Simulation summary

Crystal & Space group & Case & Method & Remark & Result \\
\hline
InGaZnO$_4$ (amorphous, low density, 4.75 g/cm³) & - & O atom (bonded to 2 In and 1 Zn; 3.50 Å from the defect) at an O vacancy (charge +2; the missing O was bonded to 1 In, 1 Ga and 1 Zn; nearest metals Zn at 1.7 Å, In at 2.3 Å, Ga at 2.3 Å, Ga at 3.3 Å and Zn at 3.5 Å) & LAK on r2SCAN geometries & such values missed their lab check; a learned potential made the glass & ¹⁷O quadrupolar coupling constant C_Q -4.98 MHz \\
gaseous AuF2 & - & name: gold difluoride & B2GP-PLYP-D3(BJ)//ωB97X-D3(BJ) & not checked against measurements & anion vertical electron detachment energy (VEDE) 4.66 eV \\
the gas-phase insertion SiCl4 + SiCl2 → Si2Cl6 & - & - & ωB97X-D3(BJ) & - & length of the first reactant's silicon–chlorine bond undergoing reaction 2.02 angstrom; Mayer bond order of the first reactant's reacting silicon–chlorine bond 1.25; q$_{Hirshfeld}$(Si) in the first reactant 0.34 e \\
In-doped polar orthorhombic ZrO$_2$ (Pca2₁) with In on 6.25% of cation sites and charge-compensating vacancies on 1.56% of O sites & - & (001) layer strained biaxially by -2%, random alloy modelled by a single Zr$_{30}$In$_2$O$_{63}$ SQS, no domain walls, long axis as 1 and polarization direction as 3, fluorite taken as the nonpolar reference & PBEsol & not checked against measurements; functionals disagree widely & piezoelectric modulus d$_{33}$,f of a laterally clamped film along the surface normal -1.69 pm/V \\
Mo(110) (clean surface) & - & methanethiol adsorbed, 1.12 nm² supercell & transition-state theory on optB88-vdW//r2SCAN+rVV10 & not checked against measurements & Arrhenius E$_{des}$ for intact molecular desorption at 250 °C 1.47 eV; log10 of the rate coefficient for molecular desorption in s⁻¹ at 150 °C -0.4; log10 of the rate coefficient for molecular desorption in s⁻¹ at 250 °C 3.0; log10 of the rate coefficient for molecular desorption in s⁻¹ at 350 °C 5.2; log10 of the rate coefficient for molecular desorption in s⁻¹ at 450 °C 6.9 \\
hydroxyl-terminated monoclinic-phase ZrO$_2$($\bar{1}$11) carrying 4.5 bridging OH groups per nm² & - & etch step *Zr + *OH + HF(g) + H2O(g) → *Zr-F + H2O(g) + H2O(g) (HF turning OH into H2O, with H2O as the proton's relay), 1.33 nm² surface cell & RPBE//r2SCAN+rVV10 & not checked against measurements & E$_{coads}$ of both molecules before reaction (negative if bound) -1.04 eV; net reaction energy including product desorption, relative to the separated reactants -0.70 eV; energy of reaction from the isolated reactants to the adsorbed products, without desorption -1.61 eV; combined desorption energy of the two gas-phase products 0.91 eV \\
vacuum-separated HfO$_2$ (001) slab containing 6 cation planes and constructed from the tetragonal structure (space group P42/nmc) & - & indices in the a, b, c = 3.6, 3.6, 5.2 Å setting, adsorbate-free & r2SCAN+rVV10 & not checked against measurements & average cation Bader charge in cation layer 1 from the surface (averaged over both surfaces) 2.59 e; average cation Bader charge in cation layer 2 from the surface (averaged over both surfaces) 2.65 e; average cation Bader charge in cation layer 3 from the surface (averaged over both surfaces) 2.66 e \\
MgO & Fm$\bar{3}$m, no. 225 & diffusion of O-site F via O vacancies, path: the lowest for long-range travel, charge +1 & HSE06 & a rival form or path lies close; not checked against measurements & ΔV$_m$ (> 0 if the migration barrier rises under compression) 10.4 Å3; lowest slope of migration energy vs. tensile biaxial strain in the (001) plane among hop orientations -157 meV/%; rate of change of the diffusion barrier with equibiaxial tensile strain in the (001) plane, highest value over orientations -143 meV/%; smallest signed change in migration barrier per unit tensile strain over all orientations, uniaxial stress along [110] -118 meV/%; max. dE_m/dε over orientations (uniaxial stress ∥ [110], tensile ε > 0) -31 meV/% \\